Calculated properties

amorphous Zn2SiO4 network, reaction Zn-O + CH3OH → Zn-OCH3 + H-O of one molecule with one Zn-O bond, one scissile bond of 1.94 Å picked for a low-energy TS, attacked Zn centre bearing 4 O, departing O bearing 1 Si and 2 Zn at 91° and 164° to the scissile bond
functional: transition-state theory on r2SCAN+rVV10
remark: not checked against measurements; a learned potential made the glass; other bonds change too; may be several orders of magnitude too high; the search is unsure in glasses with a metal; includes the molecule's move from another atom, where it may react more easily; rough, as the saddle's unstable mode wasn't resolved; the attacked bond doesn't fully break; no tunnelling or back reaction
intrinsic rate constant at 25 °C with the molecule in place at the bond (log10 of the value in s⁻¹): 5.4

(CH3)3CNH2* on Cl-precovered Ir(111), 6.8 Cl nm⁻², 1.03 nm² of surface per periodic cell
functional: rev-vdW-DF2
remark: this method missed its lab check on clean surfaces
chemisorption or physisorption energy (negative if bound): -1.41 eV
E_ads − E_ads(clean surface), positive if weaker: 0.16 eV

reaction of Si(OSiH3)2(SiH3)-H with water, assisted by H3PO4, in aqueous solution that breaks the Si-H bond (a cluster representing silicon's native oxide), with 3 extra explicit water molecules and 1 M etchant, via an associative route other than the lowest route identified
functional: ωB97M-V/SMD//B3LYP-D4
remark: this method missed its lab check
Gibbs free energy barrier at 25 °C (largest rise from the reactants or any preceding minimum): 106.2 kJ mol⁻¹

Al–CH3CH(CH2)CH3 bond cleavage in Al(CH3CH(CH2)CH3)2Cl* giving Al(CH3CH(CH2)CH3)Cl* + CH3CH(CH2)CH3* on the Al termination of Ni2Al3(10-11)
functional: RPBE//rev-vdW-DF2
remark: this method puts whole depositions too far uphill
ΔEr (each adsorbed species calculated separately): -0.59 eV

In-Zn-O in the amorphous phase (In:Zn at. ratio 1:1), Zn atom (neighbours O at 1.95, 2.02 and 2.02 Å; H at 1.60 Å; nearest metal Zn at 2.77 Å; 1.6 Å from the defect) at an O vacancy holding one H (charge +1; as H on metal; the missing O was bonded to 1 In and 2 Zn; nearest metals Zn at 1.8 Å, Zn at 1.9 Å, In at 2.4 Å, In at 3.4 Å and Zn at 3.5 Å)
functional: HSE06 ΔSCF on r2SCAN geometries
remark: not checked against measurements; a learned potential made the glass; without the cell's charged background, about 0.2 eV higher per unit of positive charge
Zn 2p core-level shift (CLS) from the mean Zn binding energy in the pristine film: 0.44 eV

indium monoantimonide (F-43m), cleavage along the (111) plane, interlayer spacing 2.84 Å at the cut, In termination on one face and Sb on the other
functional: r2SCAN meta-GGA
remark: on a k-mesh that may miss the band edges
theoretical Eg with the two halves rigidly pulled apart by 1.05 Å: 0.00 eV
theoretical Eg with the two halves rigidly pulled apart by 1.4 Å: 0.00 eV
theoretical Eg with the two halves rigidly pulled apart by 1.9 Å: 0.00 eV
theoretical Eg with the two halves rigidly pulled apart by 2.6 Å: 0.00 eV
theoretical Eg with the two halves rigidly pulled apart by 3.6 Å: 0.00 eV

interstitial F beneath the Ni-terminated (100) surface of δ-Ni2Si, axis convention b < a < c, θ(F) = 1.9 nm⁻², preferred site 0–2.15 Å deep
functional: r2SCAN+rVV10 on rescaled rev-vdW-DF2 geometries
remark: the same calculation in rev-vdW-DF2 missed its lab check on pure metals; the clean slab may be magnetic
absorption energy E_abs of F referenced to HF(g) − 1/2 H2(g) (negative when exothermic): 2.57 eV

the aqueous cleavage of the Si-N bond of SiF3-NHSiH3 (a cluster model of silicon nitride) by HF, 6 further explicit waters, etchant at 1 mol/L, associative path
functional: ωB97M-V/SMD//B3LYP-D4
remark: this method missed its lab check
Int3 adduct free energy vs. free reactants (25 °C): -58.0 kJ mol⁻¹
ΔG(TS4) vs. separated reactants (Si-N breaks, H transfer, 25 °C): -19.6 kJ mol⁻¹
relative Gibbs energy of the post-reaction complex (25 °C, separated reactants as zero): -59.8 kJ mol⁻¹

reaction Si3H8* + F* → SiH3SiH2SiH2* + HF* on Si-terminated IrSi(011) (axes b < a < c) precovered with 5.1 F per nm², 1.57 nm² of surface per periodic cell
functional: r2SCAN+rVV10//rev-vdW-DF2
remark: not checked against measurements; an adsorbed state may be short-lived; it may split as it lands; the surface itself rearranges; the layer rearranges into a higher form than its reference, and a lower one may exist
ΔEr (each adsorbed species calculated separately): -1.33 eV

beta-Si3N4 (P63/m), C on N's site next to Mg on Si's site, charge 0, spin 1/2, on the N site with 3 Si at a mean 1.73 Å, about C1 symmetry, nucleus: Si with 3 N at 1.71 to 1.73 Å and 1 C at 1.91 Å, 1.91 Å from the atom with the most spin, the higher in isotropic coupling's size of 2 such
functional: r2SCAN on HSE06 geometries
remark: the isotropic part lacks core polarization
isotropic HFCC of ²⁹Si: 30.9 MHz
²⁹Si anisotropic hyperfine parameter b (with A∥ = a + 2b): -1.90 MHz

In-Zn-O in the amorphous phase (In:Zn at. ratio 2:1), H atom (of a hydroxyl; nearest O at 0.986 and 1.83 Å; its O has In at 2.21 Å (which has 6 O), In at 2.23 Å (5 O)) at an O vacancy holding two H (charge +2; as one H on metal and a hydroxyl; the missing O was bonded to 4 In; nearest metals In at 1.9 Å, In at 2.0 Å, In at 2.4 Å, In at 2.6 Å and In at 3.3 Å)
functional: LAK on r2SCAN geometries
remark: such values missed their lab check, which had only other elements; a learned potential made the glass; includes a lasting rearrangement of the glass
²H quadrupole coupling C_Q (eQV_zz/h): 0.229 MHz
ηQ: 0.09

O vacancy near the o-HfO2(100)/a-SiO2 interface, 0.4 Å on the HfO2 (orthorhombic) side of interface 2, site bonded to 2 hafnium atoms
functional: HSE06 hybrid DFT
remark: one site in one model; this method missed its lab check
defect charge transition energy (+2/0) above the valence band edge of orthorhombic HfO2: 4.64 eV
(+2/0) CTL below the CBM of orthorhombic HfO2: 1.39 eV
thermodynamic transition level ε(+2/0) relative to the valence band maximum of amorphous SiO2: 5.06 eV
(+2/0) charge transition level below the CBM of amorphous SiO2: 2.41 eV
defect charge transition energy (0/-2) above the valence band edge of orthorhombic HfO2: 5.30 eV
(0/-2) CTL below the CBM of orthorhombic HfO2: 0.74 eV

amorphous Si30B8O72 (borosilicate glass, 4 B : 15 Si), reaction B-O + H2 → B-H + H-O of one molecule with one B-O bond, one scissile bond (1.37 Å, chosen for a low TS), attacked B center bound to 3 O, leaving-group O to 1 B and 1 Si at 124° to the scissile bond
functional: r2SCAN+rVV10
remark: this method missed its lab check on reaction energies; the glass is a bond-switching model
net reaction energy E_rxn (reference: molecule in vacuum and empty glass matrix, negative values favorable): 0.66 eV

an extra Mo atom in organosilicate glass (SiCOH) with two methyl groups to three Si, charge +1, mean over cells
functional: r2SCAN meta-GGA
remark: the glass is a bond-switching model
q_Bader(Mo) at the migration saddle: 0.96 e
saddle-point strain energy of the amorphous network during migration: 1.37 eV

Mg- and Ta-codoped o-HfO2 (Pca2₁), Mg at 6.25% and Ta at 12.5% of the cation sublattice, zero stress, single Hf26Ta4Mg2O64 SQS, homogeneous polarization switching via the tetragonal phase
functional: r2SCAN meta-GGA
remark: not checked against measurements; the tetragonal structure is distorted
switching barrier Eb: 70.3 meV per formula unit
energy of the switched state relative to the initial state, with the dopant sites unchanged: -8.2 meV per formula unit
switched charge density along c divided by two (Ps): 50.1 μC/cm2

amorphous SiO2 with a surface Si-CH3 density of 4.1 nm⁻², adsorbed atomic N, coverage 0.69 × 10¹⁴ cm⁻²
functional: r2SCAN on r2SCAN+rVV10 geometries
remark: one small patch, and a learned potential made the glass; at best metastable, as a reacted form is lower; a bond of the surface opens
E_vac(with adsorbate) − E_vac(without adsorbate): 0.07 eV

t-Hf0.5Zr0.5O2 (P42/nmc) co-doped on the anion sublattice with 3.12% N and 3.12% F, zero pressure, one Hf16Zr16O60N2F2 SQS
functional: r2SCAN+rVV10
remark: the tetragonal cell is distorted, and is tetragonal only on average
effective coordination of F atoms: 2.7
average bond length of F: 2.239 Å
effective coordination of N atoms: 3.8
average bond length of N: 2.118 Å

polar orthorhombic (Pca21) ZrO2 with Al on 12.5% of the cation sites and compensating vacancies on 3.12% of the O sites, (001) film at -2% biaxial strain, one quasi-random Zr28Al4O62 cell
functional: DFT (PBEsol)
remark: not checked against measurements; the polar phase is strongly distorted
theoretical VBM–CBM gap (counting any defect levels): 3.61 eV

ferroelectric orthorhombic hafnium(IV) oxide, Al_Hf, total magnetization (μB): 2 for q = +1, 1 for q = 0
functional: r2SCAN meta-GGA
remark: the same atoms are lower as another defect; one charge would lose its carrier to a band
configuration-coordinate difference ΔQ between the q = +1 and q = 0 equilibrium geometries: 2.48 amu^½ Å
maximum atomic displacement between charge states +1 and 0: 0.12 Å

the reaction Al(CH3)3* → Al(CH3)2* + CH3* on Al/Ir-terminated IrAl(110) precovered with 9.8 F per nm², 1.02 nm² cell
functional: harmonic transition-state theory on optB88-vdW//rev-vdW-DF2
remark: the same calculation in rev-vdW-DF2 missed its lab check on clean surfaces' barriers; the surface itself rearranges; the layer rearranges into a higher form than its reference, and a lower one may exist; an adsorbed state may be short-lived; it may split as it lands; the layer has a lower arrangement that the search missed; the search may have missed a lower arrangement of the layer; may include a further rebuilding of the surface; an earlier saddle may be higher
base-10 logarithm of the forward reaction rate constant in s⁻¹ at 200 °C: 11.8
base-10 logarithm of the forward reaction rate constant in s⁻¹ at 300 °C: 12.0
base-10 logarithm of the forward reaction rate constant in s⁻¹ at 400 °C: 12.1

(Sr, Ge)-codoped w-GaN with Sr on 4.17% and Ge on 4.17% of cation sites, zero pressure, one Ga44Sr2Ge2N48 SQS
functional: DFT-LDA
remark: not checked against measurements
static dielectric constant perpendicular to c at fixed strain: 10.13
κ33 (static, fixed strain): 11.21

Mo(110) with no preadsorbed species, band of the Ti-Cl stretch of Cl bonded to Mo and Ti (one mode per cell) at the reacting site before the step TiCl3* → TiCl2* + Cl* (earlier: TiCl4 dissociates at its bond to Cl), cell covering 1.1 square nanometres
functional: rev-vdW-DF2
average length of the stretching bonds: 2.326 Å

sixth intermediate in the aqueous cleavage of the Si-N bond of Si(NHSiH3)(NH2)2-NH2 (a cluster model of silicon nitride) by two HF, 3 further explicit waters, etchant at 1 mol/L, its parts already together, associative path; at this point: adduct
functional: ωB97M-V/SMD//B3LYP-D4
Wiberg bond order (WBO) of the silicon–nitrogen bond to the leaving group: 0.47
charge of the central Si in Knizia's intrinsic atomic orbital scheme: 1.78 e
partial charge on the leaving nitrogen from intrinsic atomic orbital analysis: -0.76 e

amorphous In-Ga oxide (In:Ga = 1:5), Ga atom (bonded to 4 O; to 5 O without the defect; 2.24 Å from the defect) at an O vacancy (charge +2; the missing O was bonded to 3 Ga; nearest metals Ga at 2.2 Å, Ga at 2.3 Å, Ga at 2.3 Å, Ga at 3.4 Å and In at 3.4 Å)
functional: r2SCAN meta-GGA
remark: such values missed their lab check; a learned potential made the glass
C_Q(⁷¹Ga): 17.1 MHz
ηQ: 0.71

reaction Ru(cod)(CO)3* → Ru(cyclo[CCH2CH2CHCHCH2CH2CH])(CO)3* + H* on Ru(0001) precovered with 7.5 O per nm², 1.59 nm² cell, cod: 1,5-cyclooctadiene
functional: rev-vdW-DF2
r(C···H) of the scissile bond in the transition structure: 1.61 Å
transition-state imaginary-mode wavenumber with immobile slab atoms, sign dropped: 512 1/cm
Bader charge on the adsorbate in the transition state (net): -0.84 e
ZPE correction to the forward barrier: -0.18 eV

monoclinic zirconium(IV) oxide (P2_1/c), Hf_Zr–Ti_Zr complex, charge -1, spin 1/2, about C1 symmetry, nucleus: Hf with 7 O at 2.07 to 2.26 Å, part of the defect, 3.43 Å from the atom with the most spin
functional: PBEsol on HSE06 geometries
spin-up minus spin-down electron count in the atom's Voronoi cell: 0.001 electrons

amorphous In-Ga-Zn-O (In:Ga:Zn = 10:1:1), O atom (bonded to 3 In and 1 Ga; 2.85 Å from the defect) at interstitial H (charge -1; as a hydroxyl; nearest metals In at 2.5 Å, In at 2.7 Å, In at 2.8 Å, Ga at 2.8 Å and Ga at 2.9 Å)
functional: HSE06 on r2SCAN geometries
remark: such values missed their lab check; a learned potential made the glass; it may ionize in a larger cell; metals trap two of the electrons, and in HSE06 such forms are almost never as stable as charge +1
¹⁷O C_Q: 5.14 MHz

dangling bond of Si3≡Si• type near the Si(001)/SiO2 interface, 0.7 Å into the Si from interface 2, total charge -1, reaction: Si-H + H in a bond of the channel → bare Si + H2
functional: r2SCAN meta-GGA
remark: one path at one site in one model; the bonds that change differ from those named; the same calculation in HSE06 missed its lab check
Ea (forward): 0.77 eV
barrier height for the reverse reaction: 0.95 eV
ΔE_rxn: -0.18 eV

titanium disilicide (Fddd), Ir in solid solution, element-rich limits at μi = μi(pure element) or where a vacancy formation energy reaches zero, other compounds neglected
functional: r2SCAN meta-GGA
remark: this method missed its lab check; this route is in doubt
activation energy for Ti-vacancy-mediated diffusion at equilibrium under Ti-rich conditions, referenced to the most stable site: 8.34 eV
activation energy for Si-vacancy-mediated diffusion at equilibrium under Ti-rich conditions, referenced to the most stable site: 1.70 eV
activation energy for Ti-vacancy-mediated diffusion at equilibrium under Si-rich conditions, referenced to the most stable site: 6.13 eV
activation energy for Si-vacancy-mediated diffusion at equilibrium under Si-rich conditions, referenced to the most stable site: 4.25 eV

aqueous oxidation of the Si-H bond of Si(OSiH3)(SiH3)2-H (a cluster model of silicon's native oxide) by H2O2 with NH3, 3 additional explicit water molecules, 1 M preassociated etchant, stepwise oxidation
functional: r2SCAN-D4/SMD//B3LYP-D4
remark: this method missed its lab check
relative Gibbs energy of the pre-reactive complex (25 °C, separated reactants as zero): 29.2 kJ mol⁻¹
Gibbs free energy of the first transition state (Si-O bond formation and H transfer) relative to the separated reactants at 25 °C: 27.8 kJ mol⁻¹
Gibbs free energy of the intermediate (adduct) relative to the separated reactants at 25 °C: 23.0 kJ mol⁻¹
free energy of the second transition state (H–O bond forming, Si–H and O–O bonds breaking, hydrogen transfer) with respect to the isolated reactants at 25 °C: 32.1 kJ mol⁻¹
relative Gibbs energy of the post-reaction complex (25 °C, separated reactants as zero): -420.7 kJ mol⁻¹

β-Ga2O3 (C2/m), Mn on Ga's site, charge -1, spin 5/2, on the Ga site with 6 O at a mean 2.00 Å, about Cs symmetry, nucleus: Ga with 6 O at 1.89 to 2.10 Å, 3.05 Å from the atom with the most spin, mean of 2 alike
functional: PBEsol on HSE06 geometries
remark: the isotropic part lacks core polarization
⁶⁹Ga isotropic hyperfine coupling: 11.2 MHz
⁶⁹Ga anisotropic hyperfine parameter b (A∥ = a + 2b): 0.57 MHz

gas-phase dissociative ionization e⁻ + Ti(NH2)3(NMe2) → Ti(NH2)2(NMe2) + NH2⁺ + 2 e⁻
functional: CCSD(T)//ωB97X-D3(BJ)
remark: not checked against measurements
thermochemical reaction threshold ΔE(0 K): 14.99 eV